DFT results

| crystal | space group | case | theory | remark | result |
|---|---|---|---|---|---|
| Pb7S2Te5 | P-1 | Na atom occupying a Pb lattice site (next to 6 Te), 1 in 14 | r2SCAN+SOC | doubtful: it includes the strain energy of another functional's geometry | energy of substitution -0.7 eV |
| Y3Pd3Ag2 | P63/mcm | (10-11) surface, 6.6 Å film | HSE | - | computed band-gap energy 0.0 eV |
| Fe2CoAl4 | I4/mmm | Sn atom occupying an Al lattice site, 1 in 16 | r²SCAN | doubtful: the average over energy may be far from the value at the Fermi level itself, and can even change the other way | N(E) within ~0.4 eV of EF 0.564 states/eV per atom |
| In3S4 | I4_1/amd | Ru atom occupying an In lattice site (6-fold site), 1 in 12 | GGA-PBEsol | - | lattice parameter a 7.663 angstrom; c lattice constant 10.84 angstrom; average distance from the impurity site to the 6 nearest atoms 2.348 angstrom; relative change in mean atomic volume -4.076 % |
| Sc5IrZn4(101) surface | P4/mmm | 12.8 Å film | GGA-PBEsol | - | WF 3.5 eV |
| RhPd(10-11) surface | P-3m1 | 9.1 Å film | TM | - | WF 4.9 eV |
| B2 IrAl | - | W atom occupying an Ir lattice site, 1 in 16 | GGA-PBEsol | doubtful: a missing or small moment may come from starting with too little spin, or none | N(E) within ~0.4 eV of EF 0.273 states/eV per atom |
| BaGaSnSb3 | P2_1/m | neutral vacancy on the Sb sublattice (next to 3 Sn), 24-atom cell, from the pure elements | MS-B86bl | doubtful: it includes the strain energy of another functional's geometry | E_form 1.0 eV |
| Au6CuSn12(0001) surface | R-3 | 7.6 Å film | r²SCAN | - | surface energy per unit area 0.4 J/m^2 |
| Y2Cu4GaAl3 | P-4m2 | neutral Ga-on-Y antisite, 30-atom cell, from the pure elements | DFT-LDA | doubtful: it includes the strain energy of another functional's geometry | E_form 3.2 eV |
| Ni6TiGe4 | P-6m2 | - | DFT-LDA | doubtful: it includes the strain energy of another functional's geometry | ΔHf -0.4 eV atom⁻¹ |
| HfTi2Sb | Cmcm | (001) surface, 7.8 Å film | GGA-PBEsol | - | N(E) within ~0.2 eV of EF 1.370 states/eV per atom |
| CuS2C2O6F6 | P-1 | sheet, 2 layers | r2SCAN+D4 | - | cleavage energy Ecl 0.1 J/m^2 |
| Sr3Zn3Ga | P-1 | - | r²SCAN | - | lattice parameter a 4.663 angstrom; unit-cell parameter b 6.088 angstrom; c lattice constant 15.04 angstrom |
| B19 TiPt | Pmma | - | DFT-LDA | - | N(E) within ~0.4 eV of EF 1.043 states/eV per atom |
| HfPd2Cu | Pmmn | (100) surface, 4.5 Å film | r²SCAN | - | surface energy per unit area 1.6 J/m^2 |
| Co5Pt7 | Cm | Ir substituting for Co (site 4 of 5), 1 in 15 | DFT-LDA | doubtful: it includes the strain energy of another functional's geometry | energy of substitution 0.2 eV |
| Al2V2O7 | C2/c | - | HISS | - | magnetization M 0.2 μB/atom |
| Pd5Ni | P4/mmm | - | EAM (force field) | - | stiffness matrix element C44 72.95 GPa; Poisson's ratio (Voigt–Reuss–Hill average) 0.375; polycrystalline longitudinal sound velocity 4.636 km/s; transverse elastic wave velocity in the polycrystal 2.072 km/s; θD from the mean sound velocity 287.3 K |
| FeCoNi4 | Pmm2 | - | PET-OMat-S (machine-learned potential) | - | ΔHf 0.0 eV atom⁻¹ |
| Hf4NbC4 | I4/m | neutral C vacancy, 36-atom cell, from the pure elements | r²SCAN | - | E_form 2.2 eV |
| GaBP2 | Pmc21 | As substituting for P (site 2 of 2), 1 in 16 | HSE | - | computed largest Eg near the Fermi energy 0.925 eV; computed energy of the lowest unoccupied state relative to the highest occupied state 0.925 eV |
| InAl3B2P6 | P1 | neutral vacancy on the P sublattice (site 1 of 6), 24-atom cell, from the pure elements | r²SCAN | - | E_form 3.8 eV |
| MgRuRhSi | F-43m | - | r2SCAN+SOC | - | N(E) within ~0.2 eV of EF 0.272 states/eV per atom; average Fermi velocity 8.221 10⁵ m/s |